[DFT-PBEsol] BiSbO3 (Pna21), -3% uniaxial strain along [100]: strain energy per atom = 2.745 meV per atom, axial stress under uniaxial loading (tensile positive) = -1.678 GPa
[MACE-MPA-0 (machine-learned potential)] tetragonal scandium rhodium nickel boride ScRh2NiB (P4/mmm, no. 123), +3% biaxial strain in the (110) plane: strain energy per atom = 18.37 meV per atom, avg. in-plane stress (+ = tension) = 7.222 GPa
[DFT-r2SCAN] tetragonal ordered Cd0.25Zn0.75Te (P-4m2, no. 115), +1.6% biaxial strain in the (001) plane: strain energy per atom = 2.747 meV per atom, avg. in-plane stress (+ = tension) = 0.899 GPa
[PET-OMat-S (machine-learned potential)] Ti2BN (Cmcm), +0.75% shear strain between [100] and [010]: strain energy per atom = 0.213 meV per atom, shear stress τ = 0.972 GPa
[DFT-PBEsol] tetragonal ordered ZnSe0.5Te0.5 (P-4m2, no. 115), +0.5% uniaxial strain along [001]: strain energy per atom = 0.029 meV per atom, axial stress under uniaxial loading (tensile positive) = 0.225 GPa
[DFT-r2SCAN] tetragonal AgInAt4 (I-4, no. 82), -0.8% biaxial strain in the (001) plane: strain energy per atom = 0.131 meV per atom, avg. in-plane stress (+ = tension) = -0.058 GPa
[DFT-r2SCAN] monoclinic ordered Ga0.25Al0.75N (C2/m, no. 12), -3% biaxial strain in the (001) plane: strain energy per atom = 30.84 meV per atom, avg. in-plane stress (+ = tension) = -20.26 GPa
[DFT-r2SCAN] monoclinic Cs2SiS3 (C2/m, no. 12), -1.5% uniaxial strain along [010]: strain energy per atom = 0.810 meV per atom, axial stress under uniaxial loading (tensile positive) = -0.525 GPa